BaCu₄Sb₄Sr₃ in C2/m, no. 12; HISS; energy of mixing from BaCuSb and SrCuSb in the P63/mmc structure 4.466 meV/atom